Compound & Symmetry & Case & Theory & Remark & Result \\
\hline
lone ruthenium adatom on suspended monolayer 1H-MoSe$_{2}$ with one Mo and three of its coordinating Se atoms missing, cut from the upper surface & - & at the saddle point for penetration through the sheet & r2SCAN+rVV10 & - & height above the mid-plane of the sheet -0.13 Å; Q$_{B}$(Ru) 0.09 e; Hirshfeld moment on Ru 0.75 Bohr magnetons; N↑ − N↓ 0 Bohr magnetons; shortest ruthenium–selenium distance 2.32 Å; shortest ruthenium–molybdenum distance 2.58 Å \\
B substituting for Si at the metastable form of the coincidence interface of C54 TiSi2(001) with N-terminated wurtzite AlN(000-1) & - & a single solute atom per 0.79 nm², 4:9 in-plane cell ratio, misoriented by 0.1°, AlN strained 2.5%/1.9%, shortest axis taken as a and longest as c & RPBE & the same calculation in r2SCAN missed its lab check; an idealized interface, with no sites tried inside the AlN; the clean interface may be only metastable; the conductor would break within itself first; includes a transfer of charge that parted faces wouldn't have & effect of solute on work of separation, per solute atom, Rice-Wang (positive = cohesion-enhancing, negative = embrittling), AlN-side fracture surface carrying the solute -2.82 eV \\
clean (111) surface of copper & - & reaction [C5H4N]* + Hf(NMe2)4 → NMe2* + [C5H4N]Hf(NMe2)3* (Hf(NMe2)4 = tetrakis(dimethylamido)hafnium) at a full inhibitor layer of pyridine (bound by pyridine → C5H4N* + ½ H2; 4.7 per nm²), less one molecule per cell,, simulation cell cross-section 1.48 nm² & rev-vdW-DF2//r2SCAN+rVV10 & not checked against measurements; from a constrained structure, not a true saddle & transition-state energy referenced to the reactants at infinite separation 1.19 eV; surface reaction barrier starting from the adsorbed state 1.96 eV \\
dissociation of adsorbed C$_{2}$H$_{5}$ into adsorbed CH$_{3}$CH and an adsorbed H atom on Ni-terminated δ-Ni$_{2}$Si(100) (axes b < a < c) & - & - & RPBE//rev-vdW-DF2 & - & activation barrier relative to the adsorbed reactant 0.71 eV \\
gas-phase dissociation SiMe2(NH2)⁺ → SiMe(NH2) + CH3⁺ & - & - & ωB97M-V//ωB97X-D3(BJ) & not checked against measurements & D(0 K) 6.16 eV \\
indium gallium zinc oxide (InGaZnO$_{4}$) & No. 10 & Mg-for-Zn substitution complexed with the Zn vacancy, Ga and Zn ordered in rows, charge -1, spin 1/2, about C1 symmetry, nucleus: O with 3 In at 2.09 to 2.10 Å, 3.08 Å from the atom with the most spin & HSE06 hybrid DFT & this charge is never the stable one & ¹⁷O A-tensor eigenvalue of smallest magnitude -2.54 MHz; principal component of A(¹⁷O) with the second-largest magnitude -2.76 MHz; principal component of A(¹⁷O) with the largest absolute value -19.9 MHz; core-polarisation term of the isotropic ¹⁷O HFCC 4.68 MHz \\
amorphous indium gallium zinc oxide with an atomic ratio of In:Ga:Zn = 1:3:2 & - & In atom (bonded to 5 O at 2.04 to 2.61 Å), non-defective cell, melt-quench realization 1 & LAK on r2SCAN geometries & such values missed their lab check, which had only other elements; a learned potential made the glass & ¹¹⁵In quadrupole coupling C_Q (eQV_zz/h) 261 MHz \\
the gas-phase dissociative ionization e⁻ + GaFI2 → GaFI + I⁺ + 2 e⁻ & - & - & ωB97M-V//ωB97X-D3(BJ) & not checked against measurements & thermodynamic threshold energy at 0 K 13.05 eV \\
otherwise H-covered GaN(0001), strained by +3.0% in its plane & - & reaction CH3* + H* → CH4(g) (recombinative desorption) at two neighbouring top atoms (Ga-CH3 and Ga-H), H on three top atoms in four, 1.11 nm² cell & HSE06-D3(BJ)//r2SCAN+rVV10 & r2SCAN+rVV10 missed its lab check on barriers & activation barrier 2.62 eV; barrier for the back reaction of the adsorbed products 0.76 eV \\
Bi at the Cu/SiO$_{2}$ coincidence phase boundary, (111) plane of Cu against the O-terminated (0001) plane of α-quartz SiO$_{2}$ & - & one solute atom per 0.66 nm², with SiO$_{2}$ strained 2.8% and 2.8% to fit a 4:1 surface-cell match at 0° rotation & r2SCAN meta-GGA & not checked against measurements; an idealized interface, with no sites tried inside the SiO2 & energy change on moving the solute from a substitutional site in bulk Cu to the most stable segregation site -1.09 eV \\
rutile SnO2 & P42/mnm & Ga on Sn's site next to a vacancy of O, in its lowest form at each charge & HSEsol & the supercell may bias an open shell's anisotropy; not checked against measurements & ∂E^f/∂ε$_{biax}$, (001) plane, tensile ε > 0, q = +2, E$_{F}$ = VBM 60 meV/%; rate of change of the formation energy with uniaxial-stress tensile strain along [100], q = +2, Fermi energy at the valence band edge, lowest value over orientations 9 meV/%; maximum strain derivative of the defect formation energy over orientations, uniaxial tension along [100], charge state +2, Fermi level at the VBM 14 meV/% \\
copper dialuminide (CuAl$_{2}$) & No. 140 & unsupported (110) film with a thickness of 0.57 nm, made, ordered fluorine adsorption at 4.9 atoms/nm² on the upper face of a slab of 5 atomic planes, each side ending in Al initially 1.35 Å from the Al plane beneath, conduction along [1-1-1] at 300 K & PBEsol on rescaled r2SCAN geometries & not checked against measurements & G$_{ball}$/W 4.97 G₀/nm; ballistic conductance per unit area 0.679 ×10¹⁵ S/m²; per-area ballistic conductance ratio (G/A)/(G/A)_bulk 0.691; fraction of bulk conductivity at the same constant scattering time 0.430; G$_{bal}$/G$_{bal}$,clean along the same crystal direction 0.608 \\
isolated neutral Zr–Pt atom pair & - & spin treatment: unrestricted, state: lowest found & scalar-relativistic PBE0 & unlike r2SCAN's & number of unpaired electrons (n$_{α}$ − n$_{β}$) at r = 0.35 Å 2; number of unpaired electrons (n$_{α}$ − n$_{β}$) at r = 0.4 Å 0.00 \\
rutile-structured TiO$_{2}$ with Ti-site Ge substitution (5 in 8 f.u.) & - & one quasi-random cell, stress-free, space group Immm, the ideal rutile cell's axes a ≤ b, single domain at 0 K and fixed strain & r2SCAN+rVV10 with PBEsol's Born charges and ε∞ & this method missed its lab check; undoped rutile TiO2 comes out much too soft & differential permittivity along b averaged over fields from −1 to +1 MV/cm 37.4; field-induced polarization along b at 1 MV/cm 3.22 μC/cm²; energy stored per unit volume in a 1 MV/cm field parallel to b 1.61 J/cm³ \\
BPSG with an atomic ratio B:P:Si = 3:2:14 (modeled as Si$_{28}$B$_{6}$P$_{4}$O$_{75}$) & - & reaction P-O + H2 → P-H + H-O of one molecule with one P-O bond, at one 1.57 Å bond picked for a low product, with the attacked P bonded to 4 O, and the leaving O to 1 P and 1 Si at an angle of 163° to the bond, at the transition state & r2SCAN+rVV10 & the glass is a bond-switching model; the highest of 2 saddles; the H passes by way of another atom; a higher saddle may lie on the way & Bader charge on P at the site of attack 3.67 e; Bader charge on the leaving O atom -1.61 e; Bader charge on the attacking H atom of the molecule -0.45 e; q$_{Bader}$(transferred H) 0.48 e \\
gaseous Co(NH2NH)(CO)3 & - & - & ωB97M-V//ωB97X-D3(BJ) & - & ground-state spin multiplicity 1 \\
amorphous In-Ga oxide (In:Ga = 1:1) & - & O atom (bonded to 4 In; 3.26 Å from the defect) at interstitial H (charge +1; as a hydroxyl; nearest metals Ga at 2.4 Å, In at 2.7 Å, Ga at 2.8 Å, In at 2.9 Å and In at 3.1 Å) & r2SCAN meta-GGA & such values missed their lab check; a learned potential made the glass; includes a lasting rearrangement of the glass & C_Q(¹⁷O) 1.51 MHz; electric field gradient asymmetry parameter 0.65 \\
amorphous SiO$_{2}$ bearing 4.1 silicon-bound CH$_{3}$ groups per square nanometer & - & N atom (in a molecule with no bond to the surface; bonded to H and 2 C; donating an H bond to O) of intact adsorbed imidazole, adsorbed at a surface density of 0.69 × 10¹⁴ per cm² & HSE06 ΔSCF on r2SCAN+rVV10 geometries & its lab check passed, but had no case like this; one small patch, and a learned potential made the glass & E$_{B}$(N 1s) (adsorbate-free surface E$_{vac}$ = 0, calibrated to one experimental line) 405.12 eV \\
hydrogenated a-SiC containing 42 atom % H (Si$_{40}$C$_{44}$H$_{60}$ supercell) & - & reaction Si-C + H2O → Si-OH + H-C of one molecule with one Si-C bond, at one 1.91 Å bond picked for a low product, with the attacked Si bonded to 1 H and 3 C, and the leaving C to 1 H and 3 Si at angles of 101°, 103° and 131° to the bond & rev-vdW-DF2 on r2SCAN+rVV10 geometries & barely checked against measurements; the glass is a bond-switching model; probably about 0.2 eV too low, to judge by coupled cluster on molecules & transition-state energy relative to the gas-phase molecule and pristine glass 1.26 eV; activation barrier ΔE‡ referenced to the molecule's most stable precursor state at the bond 1.34 eV \\
a-In-Ga-O (cation ratio In:Ga = 3:1) & - & Ga atom (bonded to 4 O at 1.82 to 1.92 Å), non-defective cell, melt-quench realization 1 & r2SCAN meta-GGA & such values missed their lab check; a learned potential made the glass & quadrupole interaction constant C_Q of the ⁷¹Ga nucleus 17.6 MHz; electric field gradient asymmetry parameter 0.64 \\
monoclinic (P21/c) Hf0.5Zr0.5O2 with Ni on 6.25% of the cation sites and compensating vacancies on 3.12% of the O sites & - & stress-free, one quasi-random Hf15Zr15Ni2O62 cell & r2SCAN meta-GGA & not checked against measurements & smallest of the three pseudocubic lattice parameters 5.138 Å; intermediate pseudocubic lattice parameter 5.181 Å; longest pseudocubic axis 5.310 Å \\
the gas-phase dissociative electron attachment e⁻ + Hf(NEtMe)3 → Hf(NEtMe)2⁻ + NEtMe & - & - & B2GP-PLYP-D3(BJ)//ωB97X-D3(BJ) & not checked against measurements & thermodynamic threshold energy at 0 K 3.90 eV \\
polar orthorhombic (Pca21) Hf0.5Zr0.5O2 with Al on 6.25% of the cation sites, Y on 6.25% of the cation sites and compensating vacancies on 3.12% of the O sites & - & stress-free, one quasi-random Hf14Zr14Al2Y2O62 cell, uniform polarization reversal with oxygen crossing the cation planes, through Pbcm & DFT (PBEsol) & not checked against measurements & ferroelectric switching barrier 145.5 meV per formula unit; ΔE between final and initial polarization states, E$_{final}$ − E$_{initial}$, with dopants kept on their original sites 7.5 meV per formula unit; spontaneous polarization P$_{s}$ (half the switched charge along c) 76.4 μC/cm² \\
amorphous indium gallium zinc oxide with an atomic ratio of In:Ga:Zn = 3:1:1 & - & O atom (bonded to 3 In and 1 Ga; 2.70 Å from the defect) at an O vacancy holding one H (charge +1; as H on metal; the missing O was bonded to 3 In; nearest metals In at 2.0 Å, In at 2.1 Å, In at 2.2 Å, In at 3.2 Å and Ga at 3.6 Å) & r2SCAN meta-GGA & not checked against measurements; a learned potential made the glass; without the cell's charged background, about 0.2 eV higher per unit of positive charge; with the core hole its sign may differ & O 1s binding energy shift in the initial-state approximation, relative to the O mean in the pristine film 0.04 eV; initial-state O 1s core-level binding energy shift relative to the same atom in the defect-free structure 0.24 eV \\
pristine iridium (111) substrate & - & surface Ir atom (bonded to 9 Ir, and to O of the adsorbate; 0.1 Å above the adsorbate-free surface's top heavy atom) beside intact adsorbed HCOOH, adsorbed at a surface density of 0.98 × 10¹⁴ per cm² & r2SCAN+rVV10 & - & minimum bond distance r$_{min}$(Ir–Ir) 2.72 Å; longest Ir–Ir bond length 2.74 Å; bond length between surface Ir and adsorbate O 2.16 Å \\
isolated neutral Na–Hg atom pair & - & most stable electronic state found & scalar-relativistic r2SCAN & - & highest occupied orbital eigenvalue ε$_{H}$ at 2 Å -2.81 eV; highest occupied orbital eigenvalue ε$_{H}$ at 2.2 Å -2.85 eV; highest occupied orbital eigenvalue ε$_{H}$ at 2.4 Å -2.89 eV; highest occupied orbital eigenvalue ε$_{H}$ at 2.6 Å -2.94 eV; highest occupied orbital eigenvalue ε$_{H}$ at 2.8 Å -2.98 eV; highest occupied orbital eigenvalue ε$_{H}$ at 3 Å -3.03 eV \\
amorphous indium gallium zinc oxide with an atomic ratio of In:Ga:Zn = 1:1:2 & - & In atom (neighbours O at 2.11, 2.11, 2.19, 2.23 and 2.32 Å; nearest metal Zn at 2.95 Å; 2.37 Å from the defect) at an O vacancy (charge +1; the missing O was bonded to 3 In and 1 Zn; nearest metals In at 2.0 Å, Zn at 2.0 Å, In at 2.4 Å, In at 2.8 Å and Zn at 3.7 Å) & HSE06 on r2SCAN geometries & not checked against measurements; a learned potential made the glass; this method's Ga and In couplings were 30 to 70% too small in two measured radicals; the isotropic part lacks core polarization; this form is never the stable one in HSE06 & isotropic ¹¹⁵In HFCC 325 MHz; smallest-magnitude principal value of the ¹¹⁵In hyperfine tensor 311 MHz; ¹¹⁵In A-tensor principal value (middle by absolute value) 312 MHz; principal ¹¹⁵In hyperfine coupling constant of greatest magnitude 351 MHz \\
(0001)-oriented wurtzite-type AlN between Hf(0001) electrodes at zero bias & - & 8 cation planes thick, hcp Hf strained to fit the film, single domain & RPBE on r2SCAN+rVV10 geometries & the same calculation in r2SCAN+rVV10 missed its lab check; an interface reacted; includes any change in the interface's bonding & ΔΦ$_{B}$ for electrons (P away from electrode − P toward electrode) -0.39 eV \\
the reaction Al(CH3CH(CH2)CH3)2* + ScI3* → Al(CH3CH(CH2)CH3)2I* + ScI2* on Al/Sc-terminated Al3Sc(111) & - & - & RPBE//rev-vdW-DF2 & this method puts whole depositions too far uphill; an adsorbate has partly split & ΔE$_{rxn}$ (species adsorbed separately) 0.95 eV \\
amorphous indium gallium zinc oxide with an atomic ratio of In:Ga:Zn = 2:2:1 & - & O atom (of a hydroxyl; neighbours Ga at 2.02 Å (which has 5 O), Zn at 2.07 Å (4 O), In at 2.48 Å (6 O); H at 0.979 Å; 0.98 Å from the defect) at interstitial H (charge +1; as a hydroxyl; nearest metals Ga at 2.5 Å, Zn at 2.6 Å, In at 2.8 Å, In at 2.8 Å and In at 3.0 Å), broadening of 1 eV, energy axis shifted so the ZnO peak matches experiment & r2SCAN with half a core hole & not checked against measurements; a learned potential made the glass & O K-edge peak absorption cross section (single peak) 1.25 Mb \\
amorphous In-Zn oxide (In:Zn = 2:1) & - & O atom (bonded to 2 In and 1 Zn; 3.09 Å from the defect) at an O vacancy holding one H (charge -1; as H on metal; the missing O was bonded to 3 In; nearest metals In at 2.0 Å, In at 2.0 Å, In at 2.2 Å, In at 3.3 Å and In at 3.8 Å) & HSE06 on r2SCAN geometries & such values missed their lab check; a learned potential made the glass; the structure isn't a minimum in HSE06; it may ionize in a larger cell; metals trap two of the electrons, and in HSE06 such forms are almost never as stable as charge +1; includes a lasting rearrangement of the glass & C_Q(¹⁷O) 4.48 MHz \\
SiH$_{4}$ adsorbed on OH-terminated amorphous Al$_{2}$O$_{3}$ (7.2 OH nm⁻²) & - & coverage 0.90 × 10¹⁴ cm⁻², molecular state & HSE06-D3//r2SCAN+rVV10 & not checked against measurements; one small patch, and a learned potential made the glass; the surface is metastable, as it has a lower form; a bond of the surface opens & adsorption energy (negative if bound) -0.53 eV \\